Compound; Case; Theory; Remark; Result
trimethylsilylated α-cristobalite SiO2(101) (2.4 OSiMe3/nm², 2.4 OH/nm²); "O atom (in a molecule with no bond to the surface; bonded to H and C; donating an H bond to O) of intact adsorbed acetic acid, adsorbed at a surface density of 0.61 × 10¹⁴ per cm²"; r2SCAN+rVV10; "one of several forms of this termination; at best metastable, as a reacted form is lower"; "d_O-H 0.99 Å; d_O-C 1.33 Å; length of the hydrogen bond donated to oxygen, measured between H and the acceptor 1.71 Å; vertical position with respect to the top non-H surface atom prior to adsorption -0.9 Å"
hydroxylated monoclinic HfO2(-111), with 2.3 terminal OH and 2.3 bridging OH per nm²; "O atom (bonded to H and C, and to Hf of the surface; donating an H bond to O) of intact adsorbed acetylacetone (enol), coverage 0.76 per nm²"; r2SCAN+rVV10; "at best metastable, as a reacted form is lower; a bond of the surface opens"; "d_O-H 0.99 Å; d_O-C 1.48 Å; distance from adsorbate O to the bonded surface Hf atom 2.32 Å; length of the hydrogen bond donated to oxygen, measured between H and the acceptor 1.73 Å; vertical position with respect to the top non-H surface atom prior to adsorption 0.3 Å"
amorphous Al2O3 surface with OH at an areal density of 7.2 nm⁻²; "surface O atom (bonded to H and 2 Al, and to Hf of the adsorbate; donating an H bond to O; 1.3 Å below the adsorbate-free surface's top heavy atom) beside intact adsorbed HfI4, adsorbed at a surface density of 0.90 × 10¹⁴ per cm²"; r2SCAN+rVV10; "one small patch, and a learned potential made the glass; the surface is metastable, as it has a lower form; a bond of the surface opens"; "d_O-H 1.00 Å; shortest O–Al bond length 1.89 Å; longest O-Al bond distance 1.92 Å; substrate–adsorbate bond distance d(O–Hf) 2.42 Å; length of the hydrogen bond donated to oxygen, measured between H and the acceptor 1.77 Å"